DFT results

Q: What does PBE0-D3(BJ)/SMD//B3LYP-D4 give for the aqueous oxidation of the Si-Si bond of Si(OH)3-SiH2CH3 (a cluster model of carbon-doped silicon) by peracetic acid (with 3 extra water molecules treated explicitly, 1 mol L⁻¹ etchant, oxidation via a multistep mechanism) (remark: this method missed its lab check; the change with temperature is unreliable)?
A: The log10 of the Eyring rate per bond in s⁻¹ (80 °C, 1 mol/L of etchant) is 0.5.